{"compound": "Si", "system": "Bi-S pair (Bi_Si–S_Si), Cs configuration, almost trigonal C3v, q = 0", "method": "HSE06 at r2SCAN's lattice", "S–Si separation averaged over 3 neighbours of the defect's sulfur atom (64-site supercell, single-k-point sampling) [Å]": 2.310}